First-principles data

1. a-InGaZnO4 cooled at a rate of 270 × 10¹² K/s, In atom (bonded to 4 O; to 5 O without the defect; 2.65 Å from the defect) at an O vacancy (charge +2; the missing O was bonded to 2 In and 1 Ga; nearest metals In at 2.6 Å, In at 2.6 Å, Zn at 2.8 Å, In at 2.9 Å and Ga at 3.1 Å): r²SCAN (remark: not checked against measurements; a learned potential made the glass; without the cell's charged background, about 0.2 eV higher per unit of positive charge; with the core hole its sign may differ) ΔEB(In 1s, initial state) with respect to the pristine-film In average 0.65 eV, In 1s BE shift (initial state only, same atom, defective minus pristine) 0.50 eV